HSE06 predicts that Al3Fe4GaIr4Mn4 [P-43m] has a magnetic moment of 1.96 Bohr magnetons per atom.